Calculated properties

* Ca5FeO6 in C2/m, no. 12, at 600 K: r²SCAN+U phonon thermal conductivity in the a direction inside one 100 nm grain 2.7 W m-1 K-1, intragrain lattice thermal conductivity along b for a grain size of 100 nm 2.4 W m-1 K-1, grain-interior phonon thermal conductivity parallel to c at 100 nm grain size 2.7 W m-1 K-1
* AsKMoO6 in Pnma, no. 62, at 300 K: r²SCAN phonon thermal conductivity in the a direction inside one 100 nm grain 1.3 W m-1 K-1, intragrain lattice thermal conductivity along b for a grain size of 100 nm 2.4 W m-1 K-1, grain-interior phonon thermal conductivity parallel to c at 100 nm grain size 0.89 W m-1 K-1
* Ca6N2Te3 in R-3c, no. 167, at 300 K: r²SCAN+rVV10 phonon thermal conductivity in the a direction inside one 100 nm grain 1.5 W m-1 K-1, intragrain lattice thermal conductivity along b for a grain size of 100 nm 1.5 W m-1 K-1, grain-interior phonon thermal conductivity parallel to c at 100 nm grain size 2.7 W m-1 K-1
* BaNiNpO6 in C2, at 300 K: r²SCAN+U phonon thermal conductivity in the a direction inside one 100 nm grain 2.4 W m-1 K-1, intragrain lattice thermal conductivity along b for a grain size of 100 nm 2.4 W m-1 K-1, grain-interior phonon thermal conductivity parallel to c at 100 nm grain size 1.8 W m-1 K-1
* CsMgSb in P4/nmm, at 300 K: r²SCAN+rVV10 phonon thermal conductivity in the a direction inside one 100 nm grain 2.1 W m-1 K-1, intragrain lattice thermal conductivity along b for a grain size of 100 nm 2.1 W m-1 K-1, grain-interior phonon thermal conductivity parallel to c at 100 nm grain size 0.69 W m-1 K-1
* 3R-MoSeS in R3m, at 600 K: r²SCAN+rVV10 phonon thermal conductivity in the a direction inside one 100 nm grain 19 W m-1 K-1, intragrain lattice thermal conductivity along b for a grain size of 100 nm 19 W m-1 K-1, grain-interior phonon thermal conductivity parallel to c at 100 nm grain size 0.69 W m-1 K-1
* Pd3S8V2 in P-3m1, no. 164, at 600 K: r²SCAN+rVV10 phonon thermal conductivity in the a direction inside one 100 nm grain 1.1 W m-1 K-1, intragrain lattice thermal conductivity along b for a grain size of 100 nm 1.1 W m-1 K-1, grain-interior phonon thermal conductivity parallel to c at 100 nm grain size 0.72 W m-1 K-1
* CsHoCoSe3 in Cmcm, at 300 K: r²SCAN+rVV10 phonon thermal conductivity in the a direction inside one 100 nm grain 2.3 W m-1 K-1, intragrain lattice thermal conductivity along b for a grain size of 100 nm 0.53 W m-1 K-1, grain-interior phonon thermal conductivity parallel to c at 100 nm grain size 1.1 W m-1 K-1
* InO6TeY in P-31c, no. 163, at 600 K: r²SCAN phonon thermal conductivity in the a direction inside one 100 nm grain 3.5 W m-1 K-1, intragrain lattice thermal conductivity along b for a grain size of 100 nm 3.5 W m-1 K-1, grain-interior phonon thermal conductivity parallel to c at 100 nm grain size 2.7 W m-1 K-1
* BeTe2Zn in Cm, no. 8, at 600 K: r²SCAN+rVV10 phonon thermal conductivity in the a direction inside one 100 nm grain 3.1 W m-1 K-1, intragrain lattice thermal conductivity along b for a grain size of 100 nm 4.8 W m-1 K-1, grain-interior phonon thermal conductivity parallel to c at 100 nm grain size 3.7 W m-1 K-1
* Nd4O4Se3 in Amm2, no. 38, at 600 K: r²SCAN phonon thermal conductivity in the a direction inside one 100 nm grain 2.4 W m-1 K-1, intragrain lattice thermal conductivity along b for a grain size of 100 nm 3.0 W m-1 K-1, grain-interior phonon thermal conductivity parallel to c at 100 nm grain size 1.0 W m-1 K-1
* BaIn2Te4 in Cccm, no. 66, at 300 K: r²SCAN+rVV10 phonon thermal conductivity in the a direction inside one 100 nm grain 1.4 W m-1 K-1, intragrain lattice thermal conductivity along b for a grain size of 100 nm 0.89 W m-1 K-1, grain-interior phonon thermal conductivity parallel to c at 100 nm grain size 0.80 W m-1 K-1
* KO8PrSe2 in P21/c, no. 14, at 300 K: r²SCAN phonon thermal conductivity in the a direction inside one 100 nm grain 0.63 W m-1 K-1, intragrain lattice thermal conductivity along b for a grain size of 100 nm 1.1 W m-1 K-1, grain-interior phonon thermal conductivity parallel to c at 100 nm grain size 1.1 W m-1 K-1
* RhO(OH) (rhodium(III) oxide hydroxide) in Pmn21, no. 31, at 600 K: r²SCAN phonon thermal conductivity in the a direction inside one 100 nm grain 35 W m-1 K-1, intragrain lattice thermal conductivity along b for a grain size of 100 nm 20 W m-1 K-1, grain-interior phonon thermal conductivity parallel to c at 100 nm grain size 18 W m-1 K-1
* NaCa2Al2(PO4)2(OH)F4·2H2O in P21/m, no. 11, at 300 K: r²SCAN phonon thermal conductivity in the a direction inside one 100 nm grain 2.5 W m-1 K-1, intragrain lattice thermal conductivity along b for a grain size of 100 nm 2.2 W m-1 K-1, grain-interior phonon thermal conductivity parallel to c at 100 nm grain size 2.0 W m-1 K-1
* CoPtRuO6 in P-31c, at 300 K: r²SCAN+U (remark: metallic, and in good metals electrons carry most of the heat; the lattice part leaves out scattering by electrons, so may be too high) phonon thermal conductivity in the a direction inside one 100 nm grain 7.0 W m-1 K-1, intragrain lattice thermal conductivity along b for a grain size of 100 nm 7.0 W m-1 K-1, grain-interior phonon thermal conductivity parallel to c at 100 nm grain size 4.3 W m-1 K-1
* PdSeO4 (palladium(II) selenate) in C2/c, no. 15, at 600 K: r²SCAN phonon thermal conductivity in the a direction inside one 100 nm grain 2.5 W m-1 K-1, intragrain lattice thermal conductivity along b for a grain size of 100 nm 0.87 W m-1 K-1, grain-interior phonon thermal conductivity parallel to c at 100 nm grain size 2.4 W m-1 K-1
* Ru(TeO3)2 in P21/c, at 600 K: r²SCAN phonon thermal conductivity in the a direction inside one 100 nm grain 2.7 W m-1 K-1, intragrain lattice thermal conductivity along b for a grain size of 100 nm 1.2 W m-1 K-1, grain-interior phonon thermal conductivity parallel to c at 100 nm grain size 1.8 W m-1 K-1
* BaTb2O4 in Pnma, at 300 K: r²SCAN phonon thermal conductivity in the a direction inside one 100 nm grain 2.6 W m-1 K-1, intragrain lattice thermal conductivity along b for a grain size of 100 nm 6.3 W m-1 K-1, grain-interior phonon thermal conductivity parallel to c at 100 nm grain size 2.3 W m-1 K-1
* CoIrLaO6 in P312, no. 149, at 600 K: r²SCAN+U phonon thermal conductivity in the a direction inside one 100 nm grain 2.5 W m-1 K-1, intragrain lattice thermal conductivity along b for a grain size of 100 nm 2.5 W m-1 K-1, grain-interior phonon thermal conductivity parallel to c at 100 nm grain size 2.1 W m-1 K-1
* Ca2SiB2O7 in P-421m, at 300 K: r²SCAN phonon thermal conductivity in the a direction inside one 100 nm grain 7.0 W m-1 K-1, intragrain lattice thermal conductivity along b for a grain size of 100 nm 7.0 W m-1 K-1, grain-interior phonon thermal conductivity parallel to c at 100 nm grain size 5.4 W m-1 K-1
* Sr2BN2I in P21/m, at 300 K: r²SCAN phonon thermal conductivity in the a direction inside one 100 nm grain 0.81 W m-1 K-1, intragrain lattice thermal conductivity along b for a grain size of 100 nm 2.5 W m-1 K-1, grain-interior phonon thermal conductivity parallel to c at 100 nm grain size 0.75 W m-1 K-1
* CoHfLa2O6 in P21/c, no. 14, at 300 K: r²SCAN+U phonon thermal conductivity in the a direction inside one 100 nm grain 2.8 W m-1 K-1, intragrain lattice thermal conductivity along b for a grain size of 100 nm 2.3 W m-1 K-1, grain-interior phonon thermal conductivity parallel to c at 100 nm grain size 2.7 W m-1 K-1
* InNOZn in Pmc21, no. 26, at 600 K: r²SCAN phonon thermal conductivity in the a direction inside one 100 nm grain 9.0 W m-1 K-1, intragrain lattice thermal conductivity along b for a grain size of 100 nm 5.9 W m-1 K-1, grain-interior phonon thermal conductivity parallel to c at 100 nm grain size 6.8 W m-1 K-1
* AlO6Sc3 in Cmc21, no. 36, at 300 K: r²SCAN phonon thermal conductivity in the a direction inside one 100 nm grain 3.8 W m-1 K-1, intragrain lattice thermal conductivity along b for a grain size of 100 nm 2.8 W m-1 K-1, grain-interior phonon thermal conductivity parallel to c at 100 nm grain size 4.6 W m-1 K-1
* CaTeO3 (calcium tellurite) in P21, no. 4, at 300 K: r²SCAN phonon thermal conductivity in the a direction inside one 100 nm grain 0.58 W m-1 K-1, intragrain lattice thermal conductivity along b for a grain size of 100 nm 1.1 W m-1 K-1, grain-interior phonon thermal conductivity parallel to c at 100 nm grain size 1.0 W m-1 K-1
* CoOSeSr in P63mc, no. 186, at 600 K: r²SCAN phonon thermal conductivity in the a direction inside one 100 nm grain 3.4 W m-1 K-1, intragrain lattice thermal conductivity along b for a grain size of 100 nm 3.4 W m-1 K-1, grain-interior phonon thermal conductivity parallel to c at 100 nm grain size 1.7 W m-1 K-1
* CdSe2Zn in P3m1, no. 156, at 300 K: r²SCAN+rVV10 phonon thermal conductivity in the a direction inside one 100 nm grain 3.4 W m-1 K-1, intragrain lattice thermal conductivity along b for a grain size of 100 nm 3.4 W m-1 K-1, grain-interior phonon thermal conductivity parallel to c at 100 nm grain size 2.5 W m-1 K-1
* BiCuSnS4 in Imma, at 300 K: r²SCAN phonon thermal conductivity in the a direction inside one 100 nm grain 1.1 W m-1 K-1, intragrain lattice thermal conductivity along b for a grain size of 100 nm 1.1 W m-1 K-1, grain-interior phonon thermal conductivity parallel to c at 100 nm grain size 1.1 W m-1 K-1
* PSTb in Pnma, no. 62, at 600 K: r²SCAN phonon thermal conductivity in the a direction inside one 100 nm grain 2.7 W m-1 K-1, intragrain lattice thermal conductivity along b for a grain size of 100 nm 3.5 W m-1 K-1, grain-interior phonon thermal conductivity parallel to c at 100 nm grain size 1.3 W m-1 K-1
* MgNi2O3 in Immm, no. 71, at 600 K: r²SCAN+U phonon thermal conductivity in the a direction inside one 100 nm grain 9.3 W m-1 K-1, intragrain lattice thermal conductivity along b for a grain size of 100 nm 7.8 W m-1 K-1, grain-interior phonon thermal conductivity parallel to c at 100 nm grain size 6.8 W m-1 K-1
* Ce3CuSiS7 in P63, at 600 K: r²SCAN phonon thermal conductivity in the a direction inside one 100 nm grain 0.86 W m-1 K-1, intragrain lattice thermal conductivity along b for a grain size of 100 nm 0.86 W m-1 K-1, grain-interior phonon thermal conductivity parallel to c at 100 nm grain size 1.1 W m-1 K-1